First-principles data

formula; space group; case; expt.; functional; remark; result
CaCu5-type Cu5Y; -; -; -; DFT (PBE); -; mean density of states in a window of roughly ±0.2 eV centred on E_F 0.558 states/eV per atom
LaPt2; Fd-3m, #227; on the lattice of Mg2La; -; DFT (PBEsol); doubtful; mean density of states in a window of roughly ±0.2 eV centred on E_F 0.514 states/eV per atom
3R-CaSi2; -; -; -; DFT (r2SCAN); -; "mean density of states in a window of roughly ±0.2 eV centred on E_F 0.189 states/eV per atom; average electron speed at the Fermi level 4.024 10⁵ m/s; orientationally averaged unscreened plasma frequency 2.070 eV; ab-plane unscreened plasma frequency 1.821 eV; intraband plasma energy for polarisation parallel to the c axis 2.495 eV; orientation-averaged ρλ product 49.75 10⁻¹⁶ Ω m²"
Mo3Nb2; R-3m, #166; -; -; DFT (PBEsol); -; "mean density of states in a window of roughly ±0.2 eV centred on E_F 0.572 states/eV per atom; Hill shear modulus 95.96 GPa; isotropic Young's modulus in the Voigt–Reuss–Hill (VRH) scheme 254.1 GPa; elastic constant C11 365.0 GPa; elastic constant C12 169.4 GPa; elastic constant C13 190.6 GPa"
LiMgPtSn; F-43m, #216; -; -; DFT (LDA); -; "mean density of states in a window of roughly ±0.2 eV centred on E_F 0.264 states/eV per atom; average electron speed at the Fermi level 9.880 10⁵ m/s"
C3Nb2Ta; P-3m1, #164; -; -; DFT (PBE); -; mean density of states in a window of roughly ±0.2 eV centred on E_F 0.344 states/eV per atom
B2 AuMg; Pm-3m, #221; -; -; DFT (PBE); -; "mean density of states in a window of roughly ±0.2 eV centred on E_F 0.271 states/eV per atom; average electron speed at the Fermi level 13.05 10⁵ m/s; orientationally averaged unscreened plasma frequency 8.822 eV; orientation-averaged ρλ product 8.754 10⁻¹⁶ Ω m²"
ReW; Pm-3m, #221; -; -; DFT (PBEsol); -; "mean density of states in a window of roughly ±0.2 eV centred on E_F 0.861 states/eV per atom; Hill shear modulus 146.5 GPa; isotropic Young's modulus in the Voigt–Reuss–Hill (VRH) scheme 386.7 GPa; elastic constant C11 504.9 GPa; elastic constant C12 284.3 GPa; elastic constant C44 177.2 GPa"
HfN3NbV; I4mm, #107; on the lattice of HfTiNbN3; -; PBE+rVV10L; -; mean density of states in a window of roughly ±0.2 eV centred on E_F 0.559 states/eV per atom
PtSc; Pm-3m, #221; on the lattice of ScCu; -; DFT (r2SCAN); -; "mean density of states in a window of roughly ±0.2 eV centred on E_F 0.549 states/eV per atom; orientationally averaged unscreened plasma frequency 7.645 eV; orientation-averaged ρλ product 7.267 10⁻¹⁶ Ω m²"
CNbSiW; P3m1, #156; -; -; DFT (PBE); -; "mean density of states in a window of roughly ±0.2 eV centred on E_F 0.685 states/eV per atom; average electron speed at the Fermi level 2.857 10⁵ m/s"
hcp La; -; -2.25% biaxial strain in the (10-10) plane, other dimensions held; -; DFT (PBEsol); -; "mean density of states in a window of roughly ±0.2 eV centred on E_F 1.710 states/eV per atom; orientationally averaged unscreened plasma frequency 5.580 eV; orientation-averaged ρλ product 7.793 10⁻¹⁶ Ω m²; ΔE vs. the undeformed cell 8.031 meV atom⁻¹; average in-plane stress (tensile positive) -1.643 GPa"
hexagonal close-packed Mg; -; +4.5% biaxial strain in the (10-10) plane; -; PBE+rVV10L; -; "mean density of states in a window of roughly ±0.2 eV centred on E_F 0.428 states/eV per atom; average electron speed at the Fermi level 9.841 10⁵ m/s; orientationally averaged unscreened plasma frequency 7.944 eV; orientation-averaged ρλ product 9.392 10⁻¹⁶ Ω m²; average in-plane stress (tensile positive) 2.272 GPa"
rock-salt NTi; -; +3.6% uniaxial strain along [001]; unstrained NTi (Fm-3m): plasma energy = 7 eV; DFT (PBEsol); -; "mean density of states in a window of roughly ±0.2 eV centred on E_F 0.416 states/eV per atom; average electron speed at the Fermi level 7.089 10⁵ m/s; orientationally averaged unscreened plasma frequency 7.775 eV; ab-plane unscreened plasma frequency 7.902 eV; intraband plasma energy for polarisation parallel to the c axis 7.515 eV; orientation-averaged ρλ product 5.980 10⁻¹⁶ Ω m²"
C2HfW; P-3m1, #164; -; -; DFT (PBE); -; "mean density of states in a window of roughly ±0.2 eV centred on E_F 0.418 states/eV per atom; average electron speed at the Fermi level 3.934 10⁵ m/s"
gamma AlTi; -; +3% biaxial strain in the (001) plane; -; DFT (LDA); -; "mean density of states in a window of roughly ±0.2 eV centred on E_F 0.898 states/eV per atom; average electron speed at the Fermi level 3.710 10⁵ m/s; orientationally averaged unscreened plasma frequency 4.844 eV; ab-plane unscreened plasma frequency 5.053 eV; intraband plasma energy for polarisation parallel to the c axis 4.397 eV; orientation-averaged ρλ product 8.764 10⁻¹⁶ Ω m²"